Calculated properties

crystal & case & method & remark & formation energy [eV] \\
\hline
4H-SiC & neutral carbon on the silicon site (site 2 of 2), under -0.75% of biaxial strain in the (0001) plane, 32-atom cell, C-rich & r²SCAN & doubtful: it includes the strain energy of another functional's geometry & 3.52 \\